Simulation summary

Ba9Ga4 in I4/m | DFT-r2SCAN | volume per atom: 41.4 Å³ per atom
Ag2GeS2Te in Imm2 | DFT-PBEsol | volume per atom: 24.4 Å³ per atom
Sc6As2PSb3 in C2/m | HSEsol+SOC | volume per atom: 21.8 Å³ per atom
Sr2NiPt3Si4 in P-4m2 | DFT-HSE06 | volume per atom: 17.8 Å³ per atom
W8Cr in I4/mmm | DFT-r2SCAN | volume per atom: 15.5 Å³ per atom
BaCuBiSe3 in P21/m | DFT-HSE06 | volume per atom: 28.2 Å³ per atom
MgPb4S4Se in Imm2 | DFT-PBEsol | volume per atom: 24.8 Å³ per atom
Sr3CaAu2P2 in Cm | DFT-PBEsol (remark: doubtful: it relaxed to a cell whose proportions differ from the given one's by over 8%) | volume per atom: 29.3 Å³ per atom